DFT results

Au3In in Pm-3m; HSE06 (remark: without LO-TO splitting); highest zone-center phonon frequency 132 cm-1
C3FLa2NaO9 in P-6m2; SevenNet-l3i5 (machine-learned potential) (remark: without LO-TO splitting); highest zone-center phonon frequency 1460 cm-1
YHfZr2N in P4/mmm; PET-MAD-S 1.6 (machine-learned potential) (remark: without LO-TO splitting); highest zone-center phonon frequency 469 cm-1
AuNi3 in Pm-3m; PBEsol (remark: without LO-TO splitting); highest zone-center phonon frequency 257 cm-1